At the DFT (PBEsol) level, ordered Mg₀.₅Cd₀.₅Se (space group I4̄2d) shows an elastic stiffness c33 of 62.17 GPa and an elastic stiffness c44 of 21.71 GPa.
According to DFT (PBEsol), Cu₂InGaO₄ (space group P3̄m1) has an elastic stiffness c33 of 413.8 GPa, an elastic stiffness c44 of 23.29 GPa, a ν_VRH of 0.363, a v_L (polycrystal) of 5.676 km/s, a transverse acoustic velocity v_T in polycrystalline form of 2.632 km/s and a Debye temperature from elastic constants of 382.8 K.
According to PBE+D3(BJ), GeSSe (space group P3m1) has an elastic stiffness c33 of 32.86 GPa and an elastic stiffness c44 of 11.48 GPa.
According to AM05, SnO₂ (space group P4₂/nmc) (in the ZrO₂ lattice) has an elastic stiffness c33 of 342.3 GPa, an elastic stiffness c44 of 10.65 GPa and a ν_VRH of 0.396. When unstrained SnO2 (P42/mnm) is measured, the Poisson's ratio is 0.29 (298 K).